| Crystal | System | Functional | Remark | Result |
|---|---|---|---|---|
| V at the Σ9 (114)[1-10] symmetric tilt grain boundary in bcc Mo | substituting for Mo 2.6 Å from the boundary plane, one solute atom per 0.84 nm² | r²SCAN | this method missed its lab check | dopant or impurity segregation energy, bulk Mo substitutional site as zero (negative if trapped) 0.10 eV |
| amorphous Al2O3 with 7.2 OH per nm² | C atom (bonded to 3 H and C; 2.3 Å above the adsorbate-free surface's top heavy atom) of intact adsorbed Hf(NEtMe)4, coverage 0.45 per nm² | r²SCAN ΔSCF on r²SCAN+rVV10 geometries | its lab check passed, but had no case like this; one small patch, and a learned potential made the glass; the surface is metastable, as it has a lower form; at best metastable, as a reacted form is lower | E$_B$(C 1s) (adsorbate-free surface E$_{vac}$ = 0, calibrated to one experimental line) 289.63 eV |